## L12 Pt3Sn (Pm-3m), substitutional Zn impurity at the Pt site, 1 out of 24
HSE06 results
remark: doubtful
substitution energy: -0.09 eV

## CsCl-type thorium monoantimonide(110) surface, t_film = 16.2 Å
r2SCAN results
surface energy: 0.76 J/m²

## BaAuGa2, film with its surfaces parallel to the (001) planes, ≈14-Å-thick layer with the outermost Ga substituted by In, indices in the ordered crystal's lattice basis
PBEsol results
density of states within about 0.2 eV of the Fermi level: 0.648 states/eV per atom

## InGaO3 II
LDA results
computed widest gap near the Fermi level: 1.458 eV
computed gap between filled and empty levels: 1.458 eV
measured: InGaO3 (β-Ga2O3 type, C2/m): band gap 3.3 eV (approximate)

## Ca2Pd4InSb3 (P-4m2), neutral In-on-Pd antisite (site 3 of 3), 30-atom cell, from the pure elements
r2SCAN+rVV10+SOC results
remark: doubtful: it includes the strain energy of another functional's geometry
formation energy: 1.30 eV

## Hg2NbF6 (P-31m), neutral F monovacancy, 27-atom host supercell
PBEsol results
density of states within about 0.4 eV of the Fermi level: 0.048 states/eV per atom

## Ti2Se3 (R-3c)
HSEsol results
remark: doubtful
computed band gap: 0.52 eV

## D019 WCo3 (P63/mmc)
HSE12 results
remark: doubtful: the cells may be in different spin or electronic states, so their differences needn't come from the stated change
density of states within about 0.4 eV of the Fermi level: 0.429 states/eV per atom
spin polarisation near the Fermi level: 6.78 %
largest spin moment on one atom: 1.563 μB

## Cu3NiTe4 (P-43m)
PBEsol+DMFT results
largest lasting moment of a d shell in the paramagnet: 0.162 μB
largest instantaneous moment of a d shell: 1.040 μB
mass enhancement of the quasiparticles: 1.199

## CoPtCu2(110) surface (P4mm), t_film = 3.8 Å
HISS results
computed band gap: 0.00 eV

## Ca3Mg4Y2, film with its surfaces parallel to the (0001) planes, ≈10-Å-thick layer with the outermost Ca substituted by Ba, indices in the ordered crystal's lattice basis
r2SCAN results
work function: 1.78 eV

## Ta3VS10 (Pm)
r2SCAN+D3(BJ) results
computed band gap: 0.82 eV